First-principles data

[transition-state theory on r2SCAN+rVV10] bare TiN(100) surface, reaction [C6H6N]* + Ru(cymene)(chd) → [C6H6N]Ru(cymene)* + chd (Ru(cymene)(chd) = (1,3-cyclohexadiene)(p-cymene)ruthenium) at a full inhibitor layer of aniline (bound by aniline → C6H6N* + ½ H2; 4.5 per nm²), less one molecule per cell,, 1.78 nm² cell, gas at 10 Pa (remark: not checked against measurements; a spectator ligand has slipped on or left its metal; an unconfirmed saddle; its electronic state is in doubt; with estimated vibrations): log10 of the net rate per site in s⁻¹, ignoring competing reactions (150 °C) = -23.3, log10 of the net rate per site in s⁻¹, ignoring competing reactions (250 °C) = -19.3, log10 of the net rate per site in s⁻¹, ignoring competing reactions (350 °C) = -16.6
[transition-state theory on HSE06-D3(BJ)//r2SCAN+rVV10] amorphous SiO2 with 4.1 OH per nm², reaction C4H7O2* + H2O → nPrCOOH + OH* at a full inhibitor layer of butanoic acid (bound by nPrCOOH + OH* → C4H7O2* + H2O; 3.4 per nm²), 1.45 nm² cell, gas at 10 Pa (remark: r2SCAN+rVV10 missed its lab check on layers' densities and losses; a higher saddle may lie on the way; one patch of a glass that a learned potential made; the loss may only thin the layer; the slab has a lower form): log10 of the net rate per site in s⁻¹, ignoring competing reactions (150 °C) = -6.5, log10 of the net rate per site in s⁻¹, ignoring competing reactions (250 °C) = -5.2, log10 of the net rate per site in s⁻¹, ignoring competing reactions (350 °C) = -4.3, log10 of the net rate per site in s⁻¹, ignoring competing reactions (450 °C) = -3.6